Calculated properties

BaGaN in P4/nmm, #129
functional: DFT (r2SCAN)
magnetic moment: 0.00 μ_B/atom

B2MgSi2 in P-3m1, #164
functional: r2SCAN+rVV10
shear modulus: 52 GPa
elastic modulus (E): 133 GPa

Cd3MnO4 in Pmn2_1, #31
functional: r2SCAN+U
calculated density: 6.10 g/cm3
energy above the convex hull of competing phases: 65 meV per atom
Fermi-level density of states: 0.02 per eV per atom

CuAuAs2Te2 in Cc, temperature: 600, bands: hse06, carriers: electrons, doping: 19
functional: perturbation theory (r2SCAN)
high-frequency dielectric constant used as input to AMSET: 28.1

Cu2InAlSeS3 in P1
functional: BSE on r2SCAN
X-ray linear dichroism (XLD) at the sulfur K edge: 0.35 Mb
E_CBM − E_peak for the first S K-edge XANES peak (BSE): 0.1 eV

Na2NiO4Ti(221) surface in C2/c, #15
functional: r2SCAN+U
E_surf: 0.80 J/m2

GeSSnTe in R3m, #160
functional: HSE06 with spin-orbit coupling
HSE06 linear spin-splitting constant α_CBM: 1.22 eV Å
overall single-axis fraction of the CBM spin texture (HSE06): 41 %
difference between the minimum direct gap and the fundamental gap (HSE06+SOC): 0.14 eV
overall single-axis fraction of the VBM spin texture (HSE06): 50 %
valence-band-edge valley splitting calculated with HSE06: 0.000 meV

Cu2GeNiO4 in C2/m, #12
functional: hybrid DFT (HSE06)
magnetic moment: 0.00 μ_B/atom

ScSnS3 in R-3, temperature: 300, carriers: holes, doping: 19
functional: r2SCAN's bands with HSE06's correction to the gap (without spin-orbit coupling)
calculated E_CBM − E_VBM of the bands used: 1.19 eV

NaAg3Ti2Se6 in P31m
functional: r2SCAN+rVV10
shear modulus: 14 GPa
elastic modulus (E): 40 GPa

Ta2W2B in Cmcm
functional: DFT (r2SCAN)
incompressibility: 284 GPa

Co3LiNi4Si14 in Immm, #71
functional: DFT (r2SCAN)
incompressibility: 175 GPa